Calculated properties

When a lone iridium adatom at a B step on Ir(111) whose edge has magnesium in every second site is calculated with transition-state theory on PBEsol with r²SCAN+rVV10's prefactor (remark: the same calculation in r2SCAN+rVV10 missed its lab check on barriers; the adatom is metastable, as it's lower once it enters or rearranges the surface; the added element's arrangement is assumed), the step-edge diffusion hop rate per path along the lower side of the step at 25 °C is 0.69 s⁻¹, the step-edge diffusion hop rate per path along the lower side of the step at 100 °C is 220 s⁻¹, the step-edge diffusion hop rate per path along the lower side of the step at 250 °C is 160000 s⁻¹ and the step-edge diffusion hop rate per path along the lower side of the step at 400 °C is 6.1e+06 s⁻¹.

We ran transition-state theory on r²SCAN+rVV10 with PBEsol's prefactor on stepped Cu(100) with a single Cu adatom and a close-packed step having Ru at every second edge position (remark: this method missed its lab check on barriers; the added element's arrangement is assumed) and found that its step-edge diffusion hop rate per path along the lower side of the step at 25 °C is 2e+07 s⁻¹, its step-edge diffusion hop rate per path along the lower side of the step at 100 °C is 2.3e+08 s⁻¹, its step-edge diffusion hop rate per path along the lower side of the step at 250 °C is 3.7e+09 s⁻¹ and its step-edge diffusion hop rate per path along the lower side of the step at 400 °C is 1.7e+10 s⁻¹.

We ran transition-state theory on r²SCAN+rVV10 with PBEsol's prefactor on a lone rhodium adatom at a B step on Rh(111) whose edge has tantalum in every second site (remark: this method missed its lab check on barriers; the slab's magnetism may be an artefact; the added element's arrangement is assumed) and found that its step-edge diffusion hop rate per path along the lower side of the step at 25 °C is 0.039 s⁻¹, its step-edge diffusion hop rate per path along the lower side of the step at 100 °C is 22 s⁻¹, its step-edge diffusion hop rate per path along the lower side of the step at 250 °C is 30000 s⁻¹ and its step-edge diffusion hop rate per path along the lower side of the step at 400 °C is 1.6e+06 s⁻¹.

We ran transition-state theory on r²SCAN+rVV10 with PBEsol's prefactor on a single Ru adatom at an A step (with a square microfacet), with Ti in every third site of its edge, of Ru(0001) (remark: this method missed its lab check on barriers; the adatom is metastable, as it's lower once it enters or rearranges the surface; the slab's magnetism may be an artefact; the added element's arrangement is assumed) and found that its step-edge diffusion hop rate per path along the lower side of the step at 25 °C is 1.2e-08 s⁻¹, its step-edge diffusion hop rate per path along the lower side of the step at 100 °C is 0.00016 s⁻¹, its step-edge diffusion hop rate per path along the lower side of the step at 250 °C is 8.4 s⁻¹ and its step-edge diffusion hop rate per path along the lower side of the step at 400 °C is 3400 s⁻¹.

We ran transition-state theory on RPBE with r²SCAN+rVV10's prefactor on Ti adatom at a close-packed Mo(110) step (remark: the same calculation in r2SCAN+rVV10 missed its lab check on barriers) and found that its step-edge diffusion hop rate per path along the lower side of the step at 25 °C is 73000 s⁻¹, its step-edge diffusion hop rate per path along the lower side of the step at 100 °C is 2.5e+06 s⁻¹, its step-edge diffusion hop rate per path along the lower side of the step at 250 °C is 1.4e+08 s⁻¹ and its step-edge diffusion hop rate per path along the lower side of the step at 400 °C is 1.3e+09 s⁻¹.

We ran transition-state theory on PBEsol with r²SCAN+rVV10's prefactor on a single Al adatom at an A step (with a square microfacet) of Al(111) (remark: the same calculation in r2SCAN+rVV10 missed its lab check on barriers) and found that its step-edge diffusion hop rate per path along the lower side of the step at 25 °C is 6.8e+06 s⁻¹, its step-edge diffusion hop rate per path along the lower side of the step at 100 °C is 1.1e+08 s⁻¹, its step-edge diffusion hop rate per path along the lower side of the step at 250 °C is 2.4e+09 s⁻¹ and its step-edge diffusion hop rate per path along the lower side of the step at 400 °C is 1.4e+10 s⁻¹.